DFT results

When orthorhombic EuDyCuS3 [Pnma] is calculated with r2SCAN meta-GGA, the Cu–S nearest-neighbor distance is 2.31 Å, the Dy–S nearest-neighbor distance is 2.71 Å and the Eu–S nearest-neighbor distance is 2.96 Å.
We ran r2SCAN meta-GGA on orthorhombic BaCa2RuO5 [Immm] and found that its d ln M/d ln V is 0.14 and its bulk modulus −V(∂P/∂V) is 131 GPa.
When triclinic C5H9CdClN2S3 [P-1] is calculated with r2SCAN+rVV10, the first-order pressure coefficient of the electronic gap is 53.0 meV/GPa, the theoretical slope of E_g versus the natural logarithm of volume is -0.69 eV, the theoretical volume deformation potential of the minimum direct band gap is -0.69 eV and the bulk modulus −V(∂P/∂V) is 13.0 GPa.
We ran r2SCAN+rVV10 on monoclinic K2ZrBr4Cl2 [C2/m] and found that its V_zz(K) is -0.89 ×10²¹ V/m², its K-site field-gradient asymmetry parameter is 0.10, its K NQCC (absolute value) is 1.30 MHz, its highest-frequency K NQR line is 0.651 MHz, its V_zz(Zr) is -4.73 ×10²¹ V/m² and its Zr-site field-gradient asymmetry parameter is 0.16.
When orthorhombic Ba2Pd5In4 [Fmmm] is calculated with r2SCAN meta-GGA, the free-carrier plasma energy without interband screening is 2.83 eV, the minimum unscreened ħω_p over polarizations is 2.50 eV, the lowest bulk plasmon energy is 9.91 eV, the quasi-static Q_LSPR (−ε_1/ε_2) at 633 nm is 0.57, the solar absorptance of an opaque sample is 40 % and the VLT (10 nm film) is 42 %.
We ran r2SCAN meta-GGA on monoclinic CuAu2Zn6 [C2/m] and found that its ΔH_f is -0.13 eV per atom.
We ran r2SCAN+rVV10 on orthorhombic Sn5PTe4 [Imm2] and found that its mean Bader basin volume V_Bader of Sn is 25.1 Å3, its mean Bader basin volume V_Bader of P is 28.3 Å3 and its mean Bader basin volume V_Bader of Te is 36.3 Å3.
When LaCoSi [P4/nmm] is calculated with r2SCAN+rVV10, the Drude plasma energy ħΩ_p is 2.35 eV, the rms Fermi velocity ⟨v_F²⟩^(1/2) is 3.83 ×10⁵ m/s, the bulk resistivity × electron mean free path is 37.0 ×10⁻¹⁶ Ω m², the minimum plasma frequency is 1.91 eV, the Drude plasma energy (maximum over directions) is 2.54 eV and the ρλ product along the best axis is 31.6 ×10⁻¹⁶ Ω m².